Computed values

amorphous SiO2 terminated by -OSi(CH₃)₃ at 2.1 nm⁻² and -OH at 2.1 nm⁻², etch step (*O)3Si(OH) + H2O(g) → (*O)2Si(OH)2 + *OH (H2O breaking the Si-O back bond), initial d(Si-O) = 1.60, 1.61, 1.62, 1.65 Å at the reacting Si, 1.65 Å bond broken, cell area 1.45 nm² | HSE06-D3(BJ)//r²SCAN+rVV10 with a ωB97M-V cluster correction (remark: not checked against measurements; one patch of a glass that a learned potential made; one site of one small amorphous model) | adsorption energy before reaction (negative if bound) -0.48 eV | reaction energy (from the separated reactants to the product) -0.05 eV
Si(100)(2×1)-H, one H atop each dimer atom, etch step (*Si)SiF3 + H2O2(g) → *Si(OH) + SiF3(OH)(g) (H2O2 breaking the last Si-Si back bond; once the site has reacted with 2 HF), cell area 1.18 nm² | RPBE//r²SCAN+rVV10 (remark: not checked against measurements) | adsorption energy before reaction (negative if bound) 0.13 eV | reaction energy (from the separated reactants to the separated products) -5.08 eV